Computed values

Q: What does DFT (r2SCAN) give for an O atom (bonded to 3 Ga; 2.66 Å from the defect) at an O vacancy holding one H (charge +1; as H on metal; the missing O was bonded to 1 Ga and 3 Zn; nearest metals Ga at 1.9 Å, Zn at 2.1 Å, Zn at 2.7 Å, Zn at 3.3 Å and Zn at 3.4 Å) in low-density a-InGaZnO4 (ρ = 5.53 g/cm³) (remark: not checked against measurements; a learned potential made the glass; without the cell's charged background, about 0.2 eV higher per unit of positive charge; with the core hole its sign may differ)?
A: The initial-state O 1s binding energy relative to the average for oxygen in the defect-free film is 0.06 eV and the ΔEB(O 1s, initial state) with respect to the same site in the defect-free cell is 0.17 eV.